TaCoCuAl (P4mm) by PBEsol => formation enthalpy -0.27 eV per atom